Relaxed structures from a DFT study of a vacancy of N next to interstitial H in BN (F-43m)

They can include metastable forms, forms that only their symmetry keeps from distorting, and reference structures, such as a clean host or a free molecule. Many lattices were held, and may come from another functional. Learned potentials proposed many of the starting structures, and made any amorphous part.

A supercell with the defect (48 B, 1 H and 47 N atoms, charge +2), relaxed in r2SCAN:
96
Lattice="7.2196 -3.6098 3.6098 7.2196 -1.8049 -5.4147 0 9.0245 -1.8049" pbc="T T T"
N 6.311 6.322 -6.312
B 7.227 -1.804 -5.4
B 7.235 1.824 -5.435
B 9.006 3.593 -5.437
B 7.231 5.403 -5.403
B 5.481 7.153 -5.349
N 8.125 -0.908 -4.507
N 6.308 0.89 -4.514
N 9.925 0.896 -4.513
N 8.119 2.702 -4.515
N 11.726 2.715 -4.502
N 6.319 4.511 -4.511
N 9.945 4.506 -4.493
N 4.512 6.326 -4.521
N 8.132 6.308 -4.504
B 10.681 3.45 -3.756
B 9.033 -1.812 -3.602
B 7.227 -0.014 -3.61
B 10.832 -0.007 -3.606
B 5.405 1.817 -3.616
B 9.001 1.776 -3.625
B 12.632 1.794 -3.601
B 7.21 3.607 -3.609
B 5.422 5.407 -3.601
B 9.016 5.402 -3.597
B 3.617 7.222 -3.6
N 11.739 -2.726 -2.69
N 6.312 -0.905 -2.714
N 9.936 -0.912 -2.701
N 13.541 -0.899 -2.712
N 4.506 0.892 -2.715
N 8.121 0.897 -2.711
N 11.734 0.901 -2.707
N 2.706 2.712 -2.707
N 6.312 2.702 -2.711
N 9.936 2.715 -2.711
N 4.512 4.515 -2.71
N 8.119 4.51 -2.705
N 2.71 6.323 -2.712
N 6.32 6.317 -2.706
H 11.878 4.383 -2.58
B 12.786 -3.469 -1.945
B 7.232 -1.816 -1.793
B 10.841 -1.796 -1.796
B 5.413 -0.008 -1.794
B 9.031 -0.002 -1.806
B 12.636 0.003 -1.805
B 3.593 1.827 -1.781
B 7.216 1.806 -1.808
B 10.837 1.795 -1.806
B 1.8 3.619 -1.814
B 5.411 3.613 -1.807
B 9.009 3.616 -1.811
B 3.609 5.418 -1.813
B 7.211 5.415 -1.802
B 1.81 7.221 -1.803
N 9.946 -2.726 -0.898
N 4.515 -0.903 -0.901
N 8.127 -0.905 -0.906
N 11.734 -0.902 -0.903
N 2.705 0.904 -0.896
N 6.316 0.903 -0.909
N 9.93 0.907 -0.908
N 0.904 2.71 -0.906
N 4.509 2.707 -0.902
N 8.125 2.714 -0.908
N 2.705 4.511 -0.907
N 6.312 4.516 -0.897
N 9.935 4.517 -0.909
N 0.906 6.32 -0.901
N 4.514 6.317 -0.903
B 5.416 -1.804 -0.003
B 9.008 -1.782 0.016
B 3.612 -0.003 0.007
B 7.221 0.009 -0.006
B 10.829 0.009 -0.003
B 1.801 1.801 0.005
B 5.416 1.806 0
B 9.025 1.811 -0.006
B 3.593 3.588 -0.021
B 7.216 3.613 0
B 5.405 5.421 -0.012
B 3.621 7.21 -0.009
B 10.68 -3.461 0.162
N 8.12 -2.703 0.907
N 2.716 -0.909 0.912
N 6.322 -0.898 0.898
N 4.515 0.9 0.904
N 8.123 0.909 0.896
N 6.315 2.713 0.902
N 8.119 4.516 0.909
B 9.001 -3.594 1.834
B 7.236 -1.785 1.785
B 5.433 0.022 1.782
B 7.221 1.812 1.796
N 6.309 -2.704 2.719

A supercell with the defect (48 B, 1 H and 47 N atoms, charge +2), relaxed in HSE06:
96
Lattice="7.2196 -3.6098 3.6098 7.2196 -1.8049 -5.4147 0 9.0245 -1.8049" pbc="T T T"
N 6.312 6.322 -6.313
B 7.227 -1.804 -5.401
B 7.235 1.824 -5.434
B 9.006 3.593 -5.437
B 7.23 5.403 -5.404
B 5.482 7.152 -5.348
N 8.125 -0.907 -4.507
N 6.31 0.892 -4.514
N 9.925 0.896 -4.513
N 8.12 2.703 -4.515
N 11.727 2.713 -4.504
N 6.319 4.511 -4.511
N 9.944 4.506 -4.494
N 4.512 6.325 -4.52
N 8.132 6.309 -4.504
B 10.678 3.447 -3.759
B 9.033 -1.812 -3.603
B 7.227 -0.013 -3.61
B 10.832 -0.007 -3.606
B 5.405 1.817 -3.616
B 9.001 1.777 -3.624
B 12.633 1.794 -3.602
B 7.211 3.607 -3.609
B 5.421 5.407 -3.601
B 9.015 5.403 -3.598
B 3.617 7.221 -3.599
N 11.739 -2.724 -2.691
N 6.313 -0.905 -2.713
N 9.936 -0.912 -2.702
N 13.541 -0.899 -2.712
N 4.507 0.894 -2.713
N 8.12 0.896 -2.711
N 11.734 0.901 -2.707
N 2.706 2.712 -2.707
N 6.312 2.702 -2.711
N 9.935 2.714 -2.711
N 4.512 4.514 -2.71
N 8.119 4.51 -2.705
N 2.71 6.323 -2.712
N 6.319 6.317 -2.706
H 11.878 4.384 -2.579
B 12.79 -3.465 -1.949
B 7.231 -1.815 -1.793
B 10.84 -1.796 -1.796
B 5.413 -0.008 -1.794
B 9.03 -0.002 -1.806
B 12.636 0.003 -1.805
B 3.593 1.826 -1.782
B 7.216 1.806 -1.807
B 10.837 1.795 -1.806
B 1.801 3.618 -1.814
B 5.411 3.613 -1.807
B 9.009 3.616 -1.81
B 3.609 5.417 -1.813
B 7.211 5.415 -1.802
B 1.81 7.221 -1.803
N 9.944 -2.724 -0.898
N 4.514 -0.902 -0.901
N 8.126 -0.904 -0.905
N 11.734 -0.902 -0.903
N 2.705 0.904 -0.896
N 6.316 0.903 -0.908
N 9.93 0.907 -0.908
N 0.904 2.71 -0.906
N 4.51 2.707 -0.902
N 8.125 2.713 -0.908
N 2.706 4.511 -0.907
N 6.312 4.516 -0.897
N 9.933 4.516 -0.907
N 0.906 6.32 -0.901
N 4.514 6.317 -0.904
B 5.417 -1.804 -0.003
B 9.008 -1.783 0.015
B 3.612 -0.003 0.007
B 7.221 0.008 -0.006
B 10.829 0.008 -0.002
B 1.801 1.801 0.004
B 5.416 1.806 0
B 9.025 1.811 -0.006
B 3.593 3.588 -0.02
B 7.216 3.613 0
B 5.405 5.421 -0.012
B 3.62 7.211 -0.009
B 10.677 -3.459 0.165
N 8.12 -2.704 0.906
N 2.716 -0.909 0.911
N 6.322 -0.898 0.898
N 4.515 0.901 0.904
N 8.123 0.908 0.896
N 6.315 2.713 0.902
N 8.118 4.516 0.909
B 9.001 -3.595 1.834
B 7.236 -1.786 1.785
B 5.433 0.022 1.783
B 7.221 1.811 1.796
N 6.311 -2.704 2.717

A supercell with the defect (48 B, 1 H and 47 N atoms, charge +2), relaxed in PBEsol:
96
Lattice="7.2196 -3.6098 3.6098 7.2196 -1.8049 -5.4147 0 9.0245 -1.8049" pbc="T T T"
N 8.125 4.515 -6.315
B 7.228 -1.802 -5.403
B 7.232 1.82 -5.432
B 9.009 3.594 -5.433
B 7.233 5.401 -5.402
B 5.5 7.134 -5.33
N 8.126 -0.907 -4.508
N 6.308 0.89 -4.511
N 9.926 0.898 -4.513
N 8.12 2.703 -4.513
N 11.73 2.715 -4.502
N 6.319 4.511 -4.511
N 9.943 4.51 -4.495
N 4.511 6.328 -4.523
N 8.13 6.31 -4.505
B 10.695 3.466 -3.743
B 9.033 -1.81 -3.604
B 7.228 -0.01 -3.612
B 10.831 -0.006 -3.607
B 5.406 1.817 -3.614
B 9.004 1.78 -3.623
B 12.631 1.793 -3.603
B 7.212 3.606 -3.608
B 5.424 5.404 -3.599
B 9.016 5.404 -3.599
B 3.615 7.223 -3.598
N 11.736 -2.724 -2.692
N 6.31 -0.904 -2.716
N 9.935 -0.91 -2.703
N 13.54 -0.9 -2.71
N 4.509 0.892 -2.715
N 8.121 0.897 -2.71
N 11.734 0.9 -2.707
N 2.707 2.71 -2.707
N 6.313 2.702 -2.71
N 9.937 2.716 -2.708
N 13.529 2.714 -2.704
N 4.512 4.515 -2.71
N 8.12 4.51 -2.705
N 2.71 6.322 -2.712
N 6.32 6.317 -2.706
H 11.835 4.436 -2.637
B 12.767 -3.485 -1.929
B 7.233 -1.817 -1.791
B 10.839 -1.795 -1.798
B 5.411 -0.006 -1.793
B 9.03 -0.001 -1.806
B 12.636 0.001 -1.805
B 3.595 1.824 -1.784
B 7.217 1.806 -1.806
B 10.835 1.794 -1.808
B 1.801 3.617 -1.812
B 5.412 3.612 -1.806
B 9.01 3.615 -1.809
B 3.609 5.418 -1.812
B 7.212 5.414 -1.801
B 1.809 7.221 -1.803
N 9.943 -2.723 -0.902
N 4.514 -0.903 -0.901
N 8.126 -0.905 -0.906
N 11.734 -0.902 -0.902
N 2.706 0.903 -0.897
N 6.316 0.902 -0.908
N 9.93 0.907 -0.907
N 0.904 2.709 -0.904
N 4.511 2.707 -0.902
N 8.124 2.712 -0.907
N 2.706 4.512 -0.906
N 6.313 4.515 -0.897
N 9.935 4.513 -0.909
N 4.514 6.317 -0.903
B 5.416 -1.804 -0.001
B 9.011 -1.786 0.014
B 3.611 -0.002 0.007
B 7.22 0.007 -0.004
B 10.829 0.007 -0.002
B 1.802 1.802 0.004
B 5.416 1.805 0
B 9.025 1.81 -0.005
B 3.595 3.591 -0.018
B 7.216 3.612 0
B 5.407 5.42 -0.011
B 3.618 7.212 -0.01
B 10.692 -3.473 0.146
N 8.121 -2.705 0.906
N 2.715 -0.908 0.91
N 6.321 -0.9 0.9
N 4.514 0.9 0.904
N 8.123 0.907 0.897
N 6.316 2.712 0.903
N 8.119 4.515 0.909
B 9.004 -3.595 1.831
B 7.234 -1.788 1.788
B 5.43 0.018 1.786
B 7.22 1.809 1.798
N 6.309 -2.707 2.719

A supercell with the defect (48 B, 1 H and 47 N atoms, charge +2), relaxed in RPBE:
96
Lattice="7.2196 -3.6098 3.6098 7.2196 -1.8049 -5.4147 0 9.0245 -1.8049" pbc="T T T"
N 8.125 4.516 -6.315
B 7.228 -1.804 -5.402
B 7.233 1.821 -5.433
B 9.008 3.594 -5.434
B 7.23 5.404 -5.403
B 5.481 7.154 -5.35
N 8.126 -0.907 -4.508
N 6.308 0.89 -4.511
N 9.926 0.897 -4.512
N 8.119 2.703 -4.514
N 11.73 2.716 -4.502
N 6.319 4.512 -4.512
N 9.945 4.51 -4.493
N 4.511 6.329 -4.523
N 8.13 6.31 -4.505
B 10.688 3.458 -3.749
B 9.033 -1.811 -3.603
B 7.228 -0.012 -3.61
B 10.832 -0.007 -3.606
B 5.406 1.817 -3.615
B 9.003 1.78 -3.624
B 12.632 1.794 -3.602
B 7.211 3.607 -3.609
B 5.422 5.408 -3.602
B 9.015 5.404 -3.599
B 3.616 7.222 -3.599
N 11.736 -2.726 -2.69
N 6.311 -0.903 -2.716
N 9.935 -0.911 -2.702
N 13.54 -0.9 -2.71
N 4.509 0.892 -2.715
N 8.121 0.897 -2.71
N 11.734 0.901 -2.707
N 2.707 2.711 -2.707
N 6.312 2.702 -2.71
N 9.937 2.716 -2.708
N 13.529 2.714 -2.705
N 4.512 4.515 -2.71
N 8.119 4.51 -2.705
N 2.71 6.322 -2.712
N 6.319 6.317 -2.707
H 11.867 4.399 -2.598
B 12.776 -3.478 -1.936
B 7.23 -1.816 -1.794
B 10.839 -1.796 -1.797
B 5.413 -0.007 -1.794
B 9.03 -0.002 -1.806
B 12.636 0.002 -1.805
B 3.594 1.825 -1.784
B 7.217 1.806 -1.807
B 10.836 1.795 -1.807
B 1.801 3.618 -1.813
B 5.412 3.613 -1.807
B 9.009 3.616 -1.81
B 3.609 5.418 -1.812
B 7.211 5.414 -1.802
B 1.81 7.221 -1.803
N 9.945 -2.726 -0.902
N 4.514 -0.902 -0.901
N 8.126 -0.905 -0.906
N 11.734 -0.902 -0.902
N 2.706 0.903 -0.897
N 6.316 0.902 -0.908
N 9.93 0.907 -0.908
N 0.904 2.709 -0.905
N 4.511 2.707 -0.902
N 8.124 2.713 -0.908
N 2.706 4.512 -0.906
N 6.312 4.516 -0.898
N 9.935 4.514 -0.91
N 4.514 6.317 -0.904
B 5.416 -1.804 -0.002
B 9.01 -1.785 0.015
B 3.612 -0.003 0.007
B 7.221 0.007 -0.005
B 10.829 0.008 -0.003
B 1.802 1.802 0.004
B 5.416 1.805 0
B 9.025 1.811 -0.005
B 3.594 3.59 -0.019
B 7.216 3.612 0
B 5.406 5.421 -0.012
B 3.619 7.211 -0.009
B 10.686 -3.468 0.154
N 8.12 -2.705 0.906
N 2.715 -0.908 0.911
N 6.321 -0.9 0.899
N 4.514 0.9 0.905
N 8.123 0.908 0.897
N 6.316 2.713 0.903
N 8.119 4.515 0.909
B 9.003 -3.595 1.831
B 7.234 -1.787 1.787
B 5.432 0.019 1.785
B 7.221 1.81 1.797
N 6.309 -2.707 2.719
